Simulation summary

When an inhibitor layer of butylphosphonic acid (bound by BuPO3H2 → PC4H10O3* + ½ H2) on bare Pt(111) surface (1.67 nm² cell) is calculated with optB88-vdW//r2SCAN+rVV10 (remark: r2SCAN+rVV10 missed its lab check on layers' densities and losses), the differential reaction energy per molecule between coverages of 0 and 0.6 nm⁻² is -0.89 eV, the differential reaction energy per molecule between coverages of 0.6 and 1.2 nm⁻² is -1.33 eV, the differential reaction energy per molecule between coverages of 1.2 and 1.8 nm⁻² is -1.40 eV, the differential reaction energy per molecule between coverages of 1.8 and 2.4 nm⁻² is -0.86 eV, the differential reaction energy per molecule between coverages of 2.4 and 3 nm⁻² is -1.10 eV and the differential reaction energy per molecule between coverages of 3 and 3.6 nm⁻² is -0.70 eV.